gaseous IrF5, name: iridium pentafluoride
functional: r2SCAN-D4//ωB97X-D3(BJ)
remark: not checked against measurements; includes a large, rough spin-orbit shift
vertical ionisation energy (VIE): 11.63 eV
first adiabatic ionization energy: 11.48 eV